First-principles data

* SiSn (I213), (001) surface, 10.7 Å film, hydrogen-capped: r2SCAN+SOC (remark: doubtful: it includes the strain energy of another functional's geometry) surface energy referenced to the bulk and molecular H2 0.004 J/m^2